{"formula": "BaMg2P2", "sg": "P-3m1", "xc": "AFQMC on cohesion (against r2SCAN+rVV10)", "auxiliary-field quantum Monte Carlo correction to the cohesive energy [eV atom⁻¹]": -0.16}
{"formula": "Ba2Sr(PO4)2", "sg": "R-3m", "xc": "AFQMC on cohesion (against r2SCAN)", "auxiliary-field quantum Monte Carlo correction to the cohesive energy [eV atom⁻¹]": -0.05}
{"formula": "zinc-blende BeSe", "sg": "F-43m", "xc": "AFQMC on cohesion (against r2SCAN+rVV10)", "auxiliary-field quantum Monte Carlo correction to the cohesive energy [eV atom⁻¹]": -0.15}
{"formula": "CuHg2BS4", "sg": "I-4", "xc": "AFQMC on cohesion (against r2SCAN)", "auxiliary-field quantum Monte Carlo correction to the cohesive energy [eV atom⁻¹]": 0.01}